{"compound": "SnGa₆In₂", "space_group": "P3̄m1", "method": "DFT (r2SCAN)", "remark": "elastically unstable", "elastic constant (C11) [GPa]": 65.4, "elastic constant (C12) [GPa]": 47.6, "elastic constant (C13) [GPa]": 35.6, "elastic constant (C33) [GPa]": 85.8, "elastic constant (C44) [GPa]": -1.6, "elastic constant (C14) [GPa]": -3.9}
{"compound": "AuMg₄Y₅", "space_group": "P4/mmm", "method": "DFT (r2SCAN)", "elastic constant (C11) [GPa]": 75.1, "elastic constant (C12) [GPa]": 40.5, "elastic constant (C13) [GPa]": 41.2, "elastic constant (C33) [GPa]": 60.2, "elastic constant (C44) [GPa]": 40.9, "elastic constant (C66) [GPa]": 40.7}
{"compound": "Al₂Ti₂Zr", "space_group": "P4/mbm", "method": "DFT (r2SCAN)", "elastic constant (C11) [GPa]": 197, "elastic constant (C12) [GPa]": 67.6, "elastic constant (C13) [GPa]": 68.7, "elastic constant (C33) [GPa]": 161, "elastic constant (C44) [GPa]": 91.3, "elastic constant (C66) [GPa]": 74.9}
{"compound": "Ta₁₄Zn₃S₂₄", "space_group": "P1", "method": "DFT (r2SCAN)", "elastic constant (C44) [GPa]": 38.2, "elastic constant (C55) [GPa]": 38.5, "elastic constant (C66) [GPa]": 81.6, "elastic constant (C14) [GPa]": 3.2, "elastic constant (C15) [GPa]": 1.2, "elastic constant (C16) [GPa]": 1.3}